Calculated properties

Compound	Symmetry	System	Method	Density of states within about 0.4 eV of the Fermi level [states/eV per atom]
Nb2ZrVB3	No. 8	-	r2SCAN-L	0.511
MoCu3Se4	P-43m	S substituting for Se, 1 in 16	DFT-PBEsol	0.772